{"compound": "orthorhombic SrMg₂Pt", "space_group": "Cmcm, orthorhombic", "method": "PBEsol", "remark": "doubtful: the k-mesh, or the interpolation on it, may be too coarse", "mean density of states in a window of roughly ±0.2 eV centred on E_F [states/eV per atom]": 0.566}